Within PBEsol+DMFT at 600 K with a fixed double counting, paramagnetic, hexagonal WMn2 (P6_3/mmc) is found to have a PM-state E_gap (DMFT) of 0.0 eV, a m*/m_band (DMFT) of 1.55, an electronic specific heat coefficient γ per formula unit from dynamical mean-field theory of 13.4 mJ/(mol K²), a largest DMFT instantaneous on-site magnetic moment (z component) of 2.16 μB and a DMFT persistent local moment of 0.67 μB.
tetragonal Li2V3O5 (P4_2/m) was studied in r2SCAN+U, where its mean atomic volume equals 9.1 Å³/atom.
Within r2SCAN+rVV10, trigonal GaSn3As5 (P3m1) is found to have a mean atomic volume of 26.1 Å³/atom.
monoclinic Na2Ti5Se8 (C2/m) was studied in r2SCAN, where its maximum local magnetic moment equals 1.47 μB, its volume magnetization μ0M equals 0.22 T, its magnitude of the spin polarisation P at the Fermi energy equals 100 % and its magnetic energy difference ΔE = E_other − EFM (lowest-energy other order) equals 7.7 meV per magnetic atom.
tetragonal TcMn4Os5 (P4/mmm) was studied in PBEsol, where its mass density equals 16.34 g/cm³ and its total DOS at the Fermi energy equals 0.97 per eV per atom.
Within r2SCAN, K2Nb3SbO11 (C2) is found to have a heat of formation of -2.54 eV per atom.
Within r2SCAN, orthorhombic Sc2AlN3 (Pmn2_1) (spin-restricted) is found to have a computed band gap of 0.40 eV.
Co2O(PO4) (C2/c) was studied in r2SCAN+U, where its magnetization M equals 0.00 μB/atom.
Within r2SCAN+rVV10, hexagonal SrSi2 (P6_3mc) is found to have a magnetization M of 0.00 μB/atom.
monoclinic Pb3Se2Cl2 (C2/m) was studied in r2SCAN+rVV10, where its magnetization M equals 0.00 μB/atom.
Within r2SCAN, the (001) facet of tetragonal Hf2W7Bi (P4/mmm) is found to have a work function Φ of 4.21 eV.
Within r2SCAN, orthorhombic Zn3GaN3 (Pmn2_1) is found to have a magnetization M of 0.00 μB/atom.
Within r2SCAN, tetragonal WSi2 (I4/mmm) is found to have a heat of formation of -0.31 eV per atom. In experiments on WSi2 (I4/mmm), the formation enthalpy is -94.1 kJ/mol (298 K).
cubic Sr3CaH6F2 (F-43m) was studied in HSE06, where its computed minimum direct band gap equals 3.20 eV and its computed band gap including spin-orbit coupling equals 3.20 eV.
BiScIrO6 (P-6c2) was studied in r2SCAN+rVV10, where its heat of formation equals -1.74 eV per atom.
Within r2SCAN, tetragonal FeCoPt2 (P4/mmm) is found to have a mass density of 15.36 g/cm³, an atomization energy per atom of 5.48 eV per atom and a total DOS at the Fermi energy of 0.419 per eV per atom.
monoclinic Cs3AgAu2As2 (C2/m) was studied in r2SCAN+rVV10, where its mass density equals 6.76 g/cm³, its formation energy with respect to competing phases equals -5 meV per atom and its atomization energy per atom equals 2.94 eV per atom.
monoclinic VPS3 (C2/m) was studied in derived from the RPA on the spins' coupling (on r2SCAN+U's orbitals), where its ΔE_RPA = E(FM) − E(lowest antiparallel order) equals 182 meV per magnetic atom.
Within r2SCAN, antiperovskite Mn3RhN is found to have a heat of formation of -0.51 eV per atom.
Within r2SCAN+rVV10, monoclinic VSI (P2_1/m) is found to have a compression modulus of 29 GPa.
Within r2SCAN+U, orthorhombic RbCuPdF5 (Imma) is found to have a heat of formation of -2.04 eV per atom.
cubic NiPd6Sb (Fm-3m) was studied in r2SCAN, where its mass density equals 11.18 g/cm³, its atomization energy per atom equals 4.17 eV per atom and its total DOS at the Fermi energy equals 0.60 per eV per atom.
Within r2SCAN+rVV10, rhombohedral Mg4AgSb3 (R3m) is found to have a mean atomic volume of 24.9 Å³/atom.
hexagonal Sc2Fe3Si (P6_3/mmc) was studied in PBEsol (remark: the magnetic order is undecided), where its magnetization M equals 0.00 μB/atom.
Within r2SCAN, La3MoO6 (P-1) is found to have a mass density of 6.02 g/cm³, a formation energy with respect to competing phases of 65 meV per atom and an atomization energy per atom of 6.68 eV per atom.
tetragonal Mg4InPSe4 (I4/mmm) was studied in r2SCAN+rVV10, where its mean atomic volume equals 24.1 Å³/atom.
Within HSE06, tetragonal KBe4P3 (P4/mmm) is found to have a computed band gap of 1.32 eV.
MgHfZn2 (P3) was studied in r2SCAN, where its mass density equals 7.91 g/cm³, its formation energy with respect to competing phases equals 26 meV per atom, its atomization energy per atom equals 2.94 eV per atom and its total DOS at the Fermi energy equals 0.44 per eV per atom.
cubic HfMn3Co8Si4 (Pm-3m) was studied in r2SCAN, where its shear modulus equals 115 GPa and its modulus of elasticity equals 294 GPa.
Within r2SCAN+U, trigonal Fe5In3O12 (P-31m) is found to have a maximum local magnetic moment of 4.06 μB, a volume magnetization μ0M of 0.08 T and a magnetic energy difference ΔE = E_other − EFM (lowest-energy other order) of -194 meV per magnetic atom.
monoclinic Hf3P4 (C2/m) was studied in r2SCAN+rVV10, where its heat of formation equals -1.00 eV per atom.
orthorhombic Ta2ON2 (Ibca) was studied in r2SCAN, where its heat of formation equals -1.48 eV per atom.